Relaxed structures from a DFT study of As on Si's site next to Cl on C's site in SiC (P63mc); 4H polytype

They can include metastable forms, forms that only their symmetry keeps from distorting, and reference structures, such as a clean host or a free molecule. Many lattices were held, and may come from another functional. Learned potentials proposed many of the starting structures, and made any amorphous part.

A supercell with the defect (1 As, 47 C, 1 Cl and 47 Si atoms), relaxed in r2SCAN:
96
Lattice="9.2337 5.3311 0 -9.2337 5.3311 0 0 5.3311 10.0772" pbc="T T T"
Si 1.541 2.67 0.011
Si -6.114 5.318 0.007
Si -3.037 5.336 0.036
Si -0.037 5.336 0.034
Si 3.038 5.318 0.008
Si -4.642 7.97 0.004
Si -1.539 7.991 0.013
Si 1.568 7.972 0.004
Si 4.613 7.999 0.011
Si 5.889 5.171 0.114
Si 0.263 10.508 0.114
Si -1.537 3.317 0.238
C -1.542 2.635 1.947
C 1.535 2.662 1.892
C -6.155 5.33 1.89
C 3.078 5.328 1.89
C 6.131 5.317 1.917
C -3.114 5.358 1.918
C 0.034 5.36 1.915
C -4.635 7.999 1.884
C -1.539 7.997 1.893
C 1.554 8.001 1.884
C 4.618 7.992 1.891
C 0.025 10.648 1.916
Si 0.003 1.775 2.531
Si -4.621 4.446 2.522
Si 1.546 4.447 2.522
Si 4.587 4.426 2.542
Si -1.54 4.465 2.459
Si -6.158 7.099 2.526
Si -3.102 7.116 2.519
Si 0.025 7.118 2.522
Si 3.078 7.099 2.524
Si 6.153 7.106 2.532
Si -1.537 9.772 2.519
Si 1.569 9.758 2.544
C -1.537 4.425 4.376
C 1.556 4.428 4.399
C -6.158 7.099 4.417
C -3.103 7.128 4.39
C 0.026 7.128 4.393
C 3.079 7.099 4.416
C 6.149 7.104 4.419
C -4.621 9.769 4.425
C -1.537 9.795 4.39
C 1.545 9.77 4.426
C 4.601 9.758 4.398
C 0.007 12.436 4.419
Si -3.078 5.327 4.978
Si 0.002 5.327 4.979
Si 3.075 5.328 5.039
Si -7.692 7.994 5.036
Si -4.624 7.993 5.033
Si -1.539 8.005 4.992
Si 1.546 7.993 5.034
Si 4.614 7.994 5.036
Si 7.695 8.006 5.014
Si -3.078 10.665 5.036
Si 0.002 10.665 5.036
Si 3.082 10.659 5.039
As -1.541 6.226 6.763
C 0.116 5.267 6.901
C -4.615 7.99 6.926
C 1.537 7.99 6.926
C 4.607 7.988 6.927
C -1.537 8.138 6.907
C 6.039 10.597 6.901
C -6.144 10.656 6.929
C -3.078 10.673 6.922
C 0.002 10.674 6.922
C 3.066 10.657 6.928
C -1.539 13.341 6.918
C 1.549 13.321 6.928
Si 1.568 6.22 7.56
Si -6.153 8.883 7.558
Si -3.099 8.91 7.567
Si 0.022 8.912 7.567
Si 3.074 8.884 7.559
Si 6.14 8.859 7.557
Si -4.614 11.55 7.56
Si -1.539 11.562 7.553
Si 1.535 11.551 7.561
Si 4.586 11.552 7.56
Si 0.013 14.193 7.557
C -3.138 8.897 9.433
C 0.062 8.901 9.432
C -1.538 11.589 9.434
Cl -1.542 6.219 9.515
C 1.566 6.221 9.457
C -6.15 8.883 9.452
C 3.071 8.882 9.452
C 6.142 8.854 9.457
C -4.607 11.551 9.452
C 1.53 11.554 9.455
C 4.589 11.552 9.457
C 0.013 14.188 9.457

A supercell with the defect (1 As, 47 C, 1 Cl and 47 Si atoms), relaxed in HSE06:
96
Lattice="9.2337 5.3311 0 -9.2337 5.3311 0 0 5.3311 10.0772" pbc="T T T"
Si 1.541 2.671 0.011
Si -6.113 5.318 0.006
Si -3.04 5.337 0.035
Si -0.034 5.338 0.033
Si 3.038 5.319 0.007
Si -4.642 7.97 0.003
Si -1.539 7.99 0.012
Si 1.568 7.973 0.004
Si 4.613 8 0.01
Si 5.889 5.171 0.115
Si 0.263 10.508 0.114
Si -1.537 3.317 0.238
C -1.542 2.636 1.949
C 1.536 2.662 1.892
C -6.156 5.33 1.889
C 3.078 5.328 1.89
C 6.13 5.316 1.918
C -3.114 5.357 1.918
C 0.034 5.359 1.916
C -4.634 7.999 1.884
C -1.539 7.997 1.894
C 1.554 8.001 1.884
C 4.617 7.991 1.891
C 0.025 10.647 1.917
Si 0.003 1.775 2.531
Si -4.622 4.445 2.521
Si 1.546 4.447 2.521
Si 4.587 4.425 2.544
Si -1.54 4.465 2.463
Si -6.158 7.099 2.526
Si -3.102 7.115 2.519
Si 0.024 7.118 2.522
Si 3.078 7.099 2.524
Si 6.152 7.107 2.533
Si -1.538 9.772 2.518
Si 1.569 9.758 2.545
C -1.537 4.426 4.379
C 1.557 4.428 4.398
C -6.158 7.099 4.417
C -3.102 7.128 4.392
C 0.025 7.128 4.395
C 3.079 7.099 4.416
C 6.148 7.104 4.419
C -4.621 9.769 4.426
C -1.537 9.797 4.389
C 1.545 9.77 4.427
C 4.6 9.757 4.397
C 0.007 12.436 4.419
Si -3.081 5.327 4.977
Si 0.004 5.327 4.978
Si 3.074 5.327 5.039
Si -7.692 7.994 5.035
Si -4.624 7.993 5.033
Si -1.539 8.007 4.991
Si 1.546 7.993 5.034
Si 4.614 7.994 5.035
Si 7.695 8.005 5.014
Si -3.078 10.664 5.035
Si 0.002 10.665 5.036
Si 3.082 10.658 5.039
As -1.541 6.226 6.763
C 0.113 5.269 6.901
C -4.615 7.991 6.926
C 1.538 7.991 6.926
C 4.607 7.988 6.927
C -1.537 8.134 6.906
C 6.042 10.598 6.9
C -6.145 10.657 6.929
C -3.078 10.673 6.922
C 0.002 10.674 6.922
C 3.066 10.657 6.928
C -1.539 13.341 6.918
C 1.549 13.321 6.928
Si 1.568 6.22 7.56
Si -6.153 8.883 7.558
Si -3.099 8.91 7.567
Si 0.022 8.912 7.567
Si 3.074 8.884 7.558
Si 6.141 8.86 7.556
Si -4.614 11.55 7.559
Si -1.539 11.562 7.553
Si 1.535 11.552 7.561
Si 4.586 11.552 7.56
Si 0.013 14.193 7.557
C -3.138 8.898 9.434
C 0.062 8.903 9.432
C -1.538 11.588 9.435
Cl -1.542 6.216 9.519
C 1.566 6.221 9.457
C -6.151 8.884 9.452
C 3.072 8.882 9.452
C 6.142 8.853 9.456
C -4.607 11.552 9.452
C 1.531 11.555 9.454
C 4.589 11.552 9.457
C 0.014 14.188 9.457

A supercell with the defect (1 As, 47 C, 1 Cl and 47 Si atoms), relaxed in PBEsol:
96
Lattice="9.2337 5.3311 0 -9.2337 5.3311 0 0 5.3311 10.0772" pbc="T T T"
Si 1.548 2.674 0.014
Si 4.592 2.654 0.008
Si -6.127 5.318 0.01
Si 3.052 5.32 0.014
Si -3.073 5.358 0.021
Si -0.001 5.356 0.019
Si -1.54 7.988 0.015
Si 1.569 7.987 0.007
Si 4.607 8.003 0.014
Si 5.822 5.131 0.142
Si 0.307 10.487 0.133
Si -1.533 3.158 0.175
C -1.542 2.664 1.936
C 1.538 2.663 1.894
C -6.152 5.333 1.891
C -3.093 5.345 1.902
C 0.013 5.347 1.901
C 3.072 5.332 1.893
C 6.138 5.327 1.93
C -4.632 7.995 1.887
C -1.54 8 1.896
C 1.55 7.997 1.885
C 4.616 7.993 1.892
C 0.019 10.657 1.926
Si 0.003 1.776 2.529
Si -4.619 4.446 2.516
Si 1.545 4.448 2.516
Si 4.588 4.429 2.531
Si -1.541 4.467 2.504
Si -6.153 7.098 2.529
Si -3.098 7.113 2.515
Si 0.02 7.116 2.52
Si 3.074 7.098 2.524
Si 6.152 7.108 2.534
Si -1.536 9.783 2.518
Si 1.567 9.76 2.534
C -1.537 4.426 4.393
C 1.557 4.428 4.395
C -6.158 7.1 4.419
C -3.1 7.124 4.392
C 0.024 7.124 4.396
C 3.08 7.101 4.416
C 6.151 7.107 4.419
C -4.621 9.768 4.421
C -1.536 9.796 4.392
C 1.546 9.77 4.423
C 4.602 9.758 4.393
C 0.006 12.439 4.417
Si -3.089 5.327 4.983
Si 0.014 5.327 4.984
Si 3.077 5.328 5.035
Si -7.692 7.995 5.035
Si -4.623 7.995 5.031
Si -1.539 8.01 4.989
Si 1.546 7.995 5.031
Si 4.614 7.994 5.035
Si 7.696 7.998 5.022
Si -3.08 10.664 5.032
Si 0.004 10.665 5.032
Si 3.081 10.659 5.037
As -1.541 6.225 6.775
C 0.118 5.266 6.906
C -4.613 7.994 6.926
C 1.536 7.994 6.926
C 4.606 7.99 6.925
C -1.536 8.14 6.912
C 6.037 10.594 6.906
C -6.145 10.658 6.925
C -3.08 10.676 6.922
C 0.003 10.677 6.921
C 3.068 10.659 6.926
C -1.538 13.336 6.92
C 1.549 13.323 6.926
Si 1.571 6.225 7.561
Si -6.154 8.887 7.556
Si -3.1 8.915 7.565
Si 0.024 8.918 7.564
Si 3.075 8.887 7.558
Si 6.141 8.856 7.559
Si -4.618 11.553 7.556
Si -1.539 11.557 7.555
Si 1.538 11.554 7.557
Si 4.584 11.556 7.563
Si 0.012 14.19 7.56
C 6.152 8.84 9.449
C -6.148 8.887 9.447
C -3.125 8.91 9.447
C 0.053 8.916 9.445
C 3.07 8.887 9.448
C -1.538 11.566 9.448
Cl -1.549 6.233 9.523
C 1.573 6.236 9.452
C -4.618 11.557 9.451
C 1.537 11.56 9.452
C 4.583 11.57 9.452
C 0.005 14.182 9.452

A supercell with the defect (1 As, 47 C, 1 Cl and 47 Si atoms), relaxed in RPBE:
96
Lattice="9.2337 5.3311 0 -9.2337 5.3311 0 0 5.3311 10.0772" pbc="T T T"
Si 1.546 2.672 0.013
Si -6.122 5.318 0.009
Si -3.06 5.348 0.026
Si -0.014 5.348 0.024
Si 3.047 5.319 0.011
Si -4.642 7.98 0.006
Si -1.539 7.988 0.014
Si 1.568 7.982 0.006
Si 4.608 8.002 0.013
Si 5.855 5.15 0.128
Si 0.289 10.495 0.124
Si -1.536 3.246 0.21
C -1.542 2.649 1.944
C 1.537 2.662 1.893
C -6.153 5.332 1.89
C -3.103 5.35 1.909
C 3.075 5.33 1.891
C 6.135 5.322 1.925
C 0.023 5.351 1.907
C -4.633 7.996 1.885
C -1.539 7.997 1.896
C 1.551 7.998 1.885
C 4.617 7.991 1.892
C 0.02 10.653 1.923
Si 0.003 1.775 2.531
Si -4.621 4.445 2.519
Si 1.546 4.447 2.519
Si 4.588 4.427 2.535
Si -1.541 4.466 2.487
Si -6.155 7.098 2.528
Si -3.1 7.114 2.517
Si 0.022 7.116 2.522
Si 3.075 7.098 2.524
Si 6.152 7.106 2.535
Si -1.537 9.778 2.519
Si 1.567 9.759 2.537
C -1.537 4.425 4.386
C 1.557 4.427 4.396
C -6.158 7.099 4.417
C -3.102 7.126 4.391
C 0.025 7.126 4.395
C 3.079 7.099 4.416
C 6.149 7.106 4.42
C -4.621 9.769 4.422
C -1.536 9.796 4.391
C 1.545 9.77 4.423
C 4.601 9.757 4.395
C 0.007 12.438 4.418
Si -3.085 5.327 4.98
Si 0.01 5.327 4.981
Si 3.076 5.328 5.037
Si -7.692 7.994 5.035
Si -4.624 7.994 5.031
Si -1.539 8.009 4.991
Si 1.547 7.995 5.032
Si 4.613 7.993 5.035
Si 7.695 8.001 5.018
Si -3.079 10.664 5.034
Si 0.004 10.665 5.033
Si 3.081 10.659 5.037
As -1.541 6.225 6.771
C 0.123 5.263 6.905
C -4.614 7.992 6.925
C 1.537 7.993 6.925
C 4.605 7.988 6.926
C -1.537 8.145 6.912
C 6.032 10.592 6.905
C -6.143 10.657 6.926
C -3.079 10.676 6.922
C 0.003 10.677 6.922
C 3.066 10.658 6.926
C -1.539 13.338 6.918
C 1.55 13.321 6.927
Si 1.572 6.223 7.561
Si -6.153 8.885 7.557
Si -3.101 8.914 7.565
Si 0.024 8.917 7.565
Si 3.074 8.886 7.558
Si 6.14 8.855 7.558
Si -4.616 11.552 7.557
Si -1.539 11.559 7.554
Si 1.537 11.553 7.559
Si 4.583 11.554 7.562
Si 0.013 14.189 7.559
C -6.15 8.886 9.449
C -3.135 8.904 9.44
C 0.06 8.909 9.438
C 3.071 8.885 9.449
C -1.538 11.574 9.441
Cl -1.545 6.232 9.518
C 1.57 6.231 9.453
C 6.149 8.845 9.451
C -4.613 11.555 9.451
C 1.534 11.558 9.453
C 4.586 11.563 9.453
C 0.007 14.183 9.453
